- cubic Co$_3$O$_4$, neutral nitrogen at an interstitial site, Co-rich case, periodic cell with 28 atoms: DFT (PBE) ΔE$_f$ 3.7 eV
- ordered Mg$_{0.5}$Zn$_{0.5}$O (space group No. 166), neutral zinc-site vacancy, 28-atom supercell under -1.5% (0001) biaxial strain ({111} of the parent cubic lattice), pure-element chemical potentials: DFT-LDA (remark: doubtful: it includes the strain energy of another functional's geometry) ΔE$_f$ 5.1 eV
- AlNbRu$_2$ (space group No. 225), neutral antisite niobium on the ruthenium sublattice, 32-atom host supercell, chemical potentials taken from the elemental phases: optB88-vdW (remark: doubtful: it includes the strain energy of another functional's geometry) ΔE$_f$ 2.4 eV
- ordered Sc$_2$Se$_{0.5}$S$_{2.5}$, neutral sulfur-site vacancy (site 1 of 5) in a sheet, 30-atom host supercell, chemical potentials taken from the elemental phases: DFT (PBE) ΔE$_f$ 3.1 eV
- C$_6$HfSi$_3$Ti$_2$ (space group No. 157), neutral antisite hafnium on the titanium sublattice, 36-atom host supercell, chemical potentials taken from the elemental phases: DFT (PBEsol) (remark: doubtful: it includes the strain energy of another functional's geometry) ΔE$_f$ 0.4 eV
- C$_5$GeSi$_5$Sn (space group No. 8), neutral silicon-site vacancy (site 2 of 5), 36-atom host supercell, chemical potentials taken from the elemental phases: DFT (PBE) (remark: doubtful: it includes the strain energy of another functional's geometry) ΔE$_f$ 3.6 eV
- AlGaInSb$_3$ (space group No. 1), neutral antisite gallium on the indium sublattice (site 2 of 2), 24-atom host supercell, chemical potentials taken from the elemental phases: DFT (PBE) (remark: doubtful: it includes the strain energy of another functional's geometry) ΔE$_f$ -0.3 eV
- ordered In$_{0.5}$Ga$_{0.5}$Se (space group No. 187), neutral antisite indium on the gallium sublattice, 32-atom host supercell, chemical potentials taken from the elemental phases: DFT-LDA (remark: doubtful: it includes the strain energy of another functional's geometry) ΔE$_f$ 0.1 eV
- A15 Mo$_3$Pt (space group No. 223), neutral antisite platinum on the molybdenum sublattice, Pt-rich case, periodic cell with 32 atoms: PET-OMat-S (machine-learned potential) ΔE$_f$ -0.1 eV
- MnP-type PdSi (space group No. 62), neutral palladium self-interstitial, Si-rich case, periodic cell with 32 atoms: LAK (remark: doubtful: it includes the strain energy of another functional's geometry) ΔE$_f$ 2.8 eV
- BCoFe (space group No. 46), neutral iron-site vacancy, biaxially strained by +1.5% in the (001) plane (tetragonal {100}), cell of 24 atoms, relative to the elemental phases: DFT (PBEsol) ΔE$_f$ 2.3 eV
- rock-salt SnTe (space group No. 225), neutral tellurium-site vacancy, Sn-rich case, periodic cell with 32 atoms: DFT (PBEsol) (remark: doubtful) ΔE$_f$ 1.5 eV